DFT results

| compound | space group | case | method | remark | result |
|---|---|---|---|---|---|
| YZr3C2S2 | P3m1 | N substituting for C (next to 6 Zr), 1 in 8 | DFT-PBEsol | - | density of states within about 0.4 eV of the Fermi energy 0.288 states/eV per atom |
| Ti3NbO8 | Pmm2, No. 25 | neutral antisite niobium on the titanium sublattice (Nb_{Ti}) (site 3 of 3), 24-atom cell | DFT-PBEsol | - | density of states within about 0.4 eV of the Fermi energy 0.519 states/eV per atom |
| NiCuCo3 | Cm, No. 8 | - | r2SCAN+rVV10 | - | density of states within about 0.4 eV of the Fermi energy 0.799 states/eV per atom; electron spin polarization in an energy window around EF -66.60 %; highest spin moment of any atom 1.963 μB; ΔE_mix vs. I4/m Co4Ni and I4/m Cu4Ni 65.87 meV atom⁻¹ |
| Cu2Zr2P3 | P-1, No. 2 | neutral phosphorus self-interstitial (P_{i}), 28-atom cell | hybrid DFT (HSE06) | - | density of states within about 0.4 eV of the Fermi energy 0.259 states/eV per atom |
| CuYMg | C2/m, No. 12 | tin dopant on a magnesium site (Sn_{Mg}), 1 in 12 | DFT (r2SCAN) | - | density of states within about 0.4 eV of the Fermi energy 0.676 states/eV per atom |
| Cr2Mo2CN3 | P3m1, No. 156 | vanadium dopant on a chromium site (site 1 of 2), 12.5% V | DFT (LDA) | - | density of states within about 0.4 eV of the Fermi energy 0.459 states/eV per atom |
| GaAu2Te3 | Cc, No. 9 | iodine dopant on a tellurium site (I_{Te}) (site 3 of 3), 1 in 18 | optB88-vdW | - | density of states within about 0.4 eV of the Fermi energy 0.373 states/eV per atom |
| luzonite Cu3AsS4 | - | bismuth dopant on an arsenic site (Bi_{As}), 1 in 4 | r2SCAN+rVV10 | - | density of states within about 0.4 eV of the Fermi energy 0.331 states/eV per atom |
| AlTa2C | R3m, No. 160 | neutral carbon vacancy (V_{C}), 28-atom cell | DFT (r2SCAN) | - | density of states within about 0.4 eV of the Fermi energy 0.317 states/eV per atom |
| ZnAu2Pt | I-4m2, No. 119 | - | DFT-PBEsol | - | density of states within about 0.4 eV of the Fermi energy 0.266 states/eV per atom |
| Sc2C | P-3m1, No. 164 | iron dopant on a scandium site (Fe_{Sc}), 1 in 18 | hybrid DFT (HSE06) | doubtful: the cells may be in different spin or electronic states, so their differences needn't come from the stated change | density of states within about 0.4 eV of the Fermi energy 0.386 states/eV per atom |
| AlPt3 | Pm-3m, No. 221 | germanium dopant on an aluminum site (Ge_{Al}), 1 in 8 | r2SCAN+SOC | - | density of states within about 0.4 eV of the Fermi energy 0.529 states/eV per atom |
| TaS2 | R-3m, No. 166 | zinc dopant on a tantalum site (Zn_{Ta}), 12.5% Zn | rVV10 | doubtful | density of states within about 0.4 eV of the Fermi energy 0.388 states/eV per atom |
| AgPd3La2Ge4 | P-4m2, No. 115 | neutral palladium vacancy (V_{Pd}) (4-fold site), 30-atom cell | hybrid DFT (HSE06) | - | density of states within about 0.4 eV of the Fermi energy 0.379 states/eV per atom |
| Mg3Y3Cu2Ga | P31m | - | DFT (LDA) | - | density of states within about 0.4 eV of the Fermi energy 0.748 states/eV per atom |
| InAgAu2Sb | P3m1, No. 156 | neutral antisite antimony on the indium sublattice (Sb_{In}), 30-atom cell | AM05 | - | density of states within about 0.4 eV of the Fermi energy 0.396 states/eV per atom |
| RuCl2Br | Cc, No. 9 | - | DFT (r2SCAN) | - | density of states within about 0.4 eV of the Fermi energy 0.637 states/eV per atom |
| Ag2NiCo2Rh | P1, No. 1 | - | DFT (r2SCAN) | - | density of states within about 0.4 eV of the Fermi energy 0.776 states/eV per atom; electron spin polarization in an energy window around EF -57.75 %; highest spin moment of any atom 2.138 μB |
| Mo5NbTaP7 | P3m1, No. 156 | chlorine dopant on a phosphorus site (Cl_{P}) (site 2 of 7), 1 in 21 | r2SCAN+D3(BJ)-ATM+SOC | - | density of states within about 0.4 eV of the Fermi energy 0.442 states/eV per atom |
| SnAuPd6 | P-6m2, No. 187 | - | DFT-PBEsol | - | density of states within about 0.4 eV of the Fermi energy 0.966 states/eV per atom |
| Nb3ReSe8 | Cm | - | TASK | - | density of states within about 0.4 eV of the Fermi energy 0.386 states/eV per atom |
| gamma-Ti3O5 | C2/c, No. 15 | sulfur dopant on an oxygen site (S_{O}) (site 1 of 3), 1 in 20 | DFT-PBEsol | - | density of states within about 0.4 eV of the Fermi energy 0.696 states/eV per atom |
| Pd3Bi2MnO8 | P-1 | - | hybrid DFT (HSE06) | - | density of states within about 0.4 eV of the Fermi energy 0.019 states/eV per atom; highest spin moment of any atom 2.842 μB |
| BiCu3Te4 | Fmm2, No. 42 | - | mBEEF | - | density of states within about 0.4 eV of the Fermi energy 0.521 states/eV per atom |